Calculated properties

In₃Al₂As₃Bi₂ (R3m, #160); PBE+D3(BJ); computed E_gap: 0.00 eV
zinc-blende gallium antimonide (F4̄3m, #216); LDA; empirical Vickers hardness estimate: 5.057 GPa; vL (polycrystal): 4.195 km s⁻¹; polycrystalline shear wave velocity: 2.419 km s⁻¹; θD from elastic constants: 264.0 K [measured: Knoop hardness = 4.48 GPa (sphalerite, varies by 0.27 GPa with indenter orientation), longitudinal speed of sound = 4.3 km/s, transverse speed of sound = 2.52 km/s, Debye temperature = 266 K (zincblende, 300 K)]
Ta3Ni4 (R-3); PET-OMat-S (machine-learned potential); formation energy per atom: -0.21 eV per atom
Gd₄Ni₂PtC₅ (C2/m, #12); PBE+U; formation energy per atom: -0.31 eV per atom
MoWO6 (P4mm), +1.5% biaxial strain in the (001) plane; LAK; V/N: 14.5 Å³/atom
Sr₂GaNbO₆ (P4/mmm, #123); SevenNet-l3i5 (machine-learned potential) (remark: without LO-TO splitting); highest optical phonon frequency at Γ: 730 1/cm
CaBe₂CS (P3m1, #156), +3.6% (0001) biaxial strain; SevenNet-l3i5 (machine-learned potential); V/N: 13.7 Å³/atom
LaIrGe (I41md); r²SCAN; density: 9.841 g cm⁻³; mean NN distance: 2.670 Å; unit-cell parameter a: 4.378 Å; length of lattice vector c: 14.22 Å; ⟨dNN⟩ (Ir site, 3-fold coordination): 2.452 Å